Computed values

HSE06 run on La2AsTe (P4/mmm), (110) surface, 12.5 Å thick film finished: E_vac − EF = 2.8 eV
HSE12s run on Ba2Sr2Zn, slab cut parallel to the (001) plane, ≈13-Å-thick layer with the outermost Sr substituted by Eu, indices in the ordered crystal's lattice basis finished: E_vac − EF = 2.5 eV
v2-sregTM run on CaRuBN (P4/nmm), (100) surface, 7.1 Å film finished: E_vac − EF = 3.7 eV
HSE06 run on BaCaZn, slab cut parallel to the (100) plane, ≈14-Å-thick layer with the outermost Ca substituted by Mg, indices in the ordered crystal's lattice basis finished: E_vac − EF = 2.7 eV